First-principles data

formula & symmetry & method & lifetime of electrons 15 eV above the conduction bottom by G0W0 [fs] \\
\hline
Zn3BeTe4 & P-43m & G0W0 from r²SCAN & 0.54 \\